ZrAuIn in F-43m, cubic; MS0; volume 22.2 Å³/atom
TiP-type molybdenum monocarbide; PET-OMat-S (machine-learned potential); volume 10.4 Å³/atom
InB4NAs4 in R3m, -2.4% biaxial strain in the (10-10) plane; MACE-MPA-0 (machine-learned potential); volume 14.0 Å³/atom
ZnCd4S2Se3 in R3m, rhombohedral, -2% biaxial strain in the (0001) plane; PET-OMAD-S (machine-learned potential); volume 25.0 Å³/atom
Sn2PbSiO8 in C2/m, monoclinic; PBEsol; volume 11.4 Å³/atom
Ta2HfW3 in Cmmm; HISS+SOC; volume 17.3 Å³/atom
Al4N3P in P-43m, cubic, +2.25% biaxial strain in the (001) plane; MS0; volume 12.9 Å³/atom
Ge2Si in I-4m2, tetragonal; WC; volume 21.9 Å³/atom
rhombohedral perovskite BiAlO3; MACE-MPA-0+D3(BJ) (machine-learned potential); volume 11.3 Å³/atom
TiNiCuAl in P63mc, hexagonal; HSE06; volume 13.5 Å³/atom
InAlGa2AsSb3 in Pm, monoclinic; r²SCAN; volume 28.9 Å³/atom
CdSiN2 in I-42d; PET-MAD-S 1.6 (machine-learned potential); volume 11.8 Å³/atom